{"compound": "SrCaSn", "space_group": "F-43m", "system": "(110) surface, 16.3 Å film", "method": "HSEsol", "computed band gap Eg [eV]": 0.78}
{"compound": "Pd6InSb", "space_group": "P4/mmm", "system": "neutral In-on-Sb antisite, 32-atom cell, from the pure elements", "method": "rev-vdW-DF2", "remark": "doubtful: it includes the strain energy of another functional's geometry", "energy of formation [eV]": -0.36}
{"compound": "ZnSe", "space_group": "R3m", "system": "(11-20) slab, d_slab = 4.0 Å", "observed": "ZnSe (F-43m): electron affinity = 4.09 eV (approximate value)", "method": "PBEsol", "CBM depth below vacuum [eV]": 3.28}
{"compound": "ZrRu2Si2", "system": "thin film exposing the (100) face, slab thickness of about 8 Å, indexed in the ordered cell, Ru atoms nearest the surface replaced with Ni", "method": "PBEsol", "net spin moment [μB per atom]": 0.04}
{"compound": "MgCN2", "space_group": "R-3m", "system": "(11-20) slab, d_slab = 8.2 Å", "method": "LDA", "CBM depth below vacuum [eV]": 2.16}
{"compound": "MgLaPd2Ge2", "space_group": "P-3m1", "system": "(10-10) slab, d_slab = 15.0 Å", "method": "HSE06", "work function φ [eV]": 4.33}
{"compound": "MnHfF6", "space_group": "Fm-3m", "method": "r2SCAN", "highest spin moment of any atom [μB]": 4.449}
{"compound": "YMn4Si2", "space_group": "Cmmm", "system": "(100) surface, 9.6 Å film", "method": "optB88-vdW", "mean density of states in a window of roughly ±0.2 eV centred on EF [states/eV per atom]": 0.929}
{"compound": "MgGa2", "system": "thin film exposing the (0001) face, thickness of about 10 Å, with substitution of the outermost Ga by Sn", "method": "HSE06", "work function φ [eV]": 4.57}
{"compound": "HgZn3O4", "space_group": "Pmn21", "system": "N substituting for O (site 2 of 3), 1 in 16", "method": "r2SCAN", "net spin magnetisation per cell [μB]": 1, "highest spin moment of any atom [μB]": 0.474}
{"compound": "ScNi2Ge2", "space_group": "I4/mmm", "method": "vdW-DF-C09", "remark": "doubtful: it includes the strain energy of another functional's geometry", "formation energy [eV/atom]": -0.58}
{"compound": "Ti3WSi8", "space_group": "C222", "system": "neutral Si vacancy defect (next to 5 Si, 3 Ti and 2 W), pure-element reservoirs, 24-atom supercell", "method": "r2SCAN", "energy of formation [eV]": 1.94}
{"compound": "TaPtSe2Te2", "space_group": "P-3m1", "method": "optB88-vdW", "mean density of states in a window of roughly ±0.4 eV centred on EF [states/eV per atom]": 0.385}
{"compound": "Cd6Hg2PS7", "space_group": "Imm2", "system": "far pair", "method": "MACE-MPA-0 (machine-learned potential)", "pairwise interaction energy ΔE_int (positive = repulsive) [eV]": -0.259}
{"compound": "HfWSi", "space_group": "Pnma", "system": "Zn substituting for Si, sublattice concentration 1/8", "method": "r2SCAN", "lattice constant a [Å]": 6.919, "lattice parameter b [Å]": 3.491, "c-axis length [Å]": 8.204, "average distance from the dopant site to its 9 nearest neighbors [Å]": 2.702, "change in cell volume per atom [%]": 0.450}
{"compound": "NiAu2Sb6", "space_group": "P-31m", "system": "(11-20) surface, 10.2 Å film", "method": "optB88-vdW", "mean density of states in a window of roughly ±0.2 eV centred on EF [states/eV per atom]": 0.503}